Simulation summary

With DFT-HSE06, we obtain for a complex of a Zn atom occupying a Ga lattice site and a N-site vacancy in gallium nitride (GaN) (charge +1, spin 1/2, about Cs symmetry, nucleus: Ga with 4 N at 1.93 to 1.98 Å, 3.07 Å from the atom with the most spin, mean of 2 alike) (remark: this charge is never the stable one; rough, as it's sensitive to the k-mesh; the isotropic part lacks core polarization) an isotropic hf interaction constant a of ⁶⁹Ga of 20.8 MHz and a ⁶⁹Ga anisotropic hyperfine parameter b (A∥ = a + 2b) of 1.56 MHz.